First-principles data

## AgBSe₂ in I4̄2d, No. 122
hybrid DFT (HSE06) results
formation energy: -0.16 eV/atom

## SnCuNa₂Cl₆ in R3, No. 146
optB86b-vdW results
electronic DOS in a window of about ±0.2 eV centered on the Fermi energy: 0.190 states/eV per atom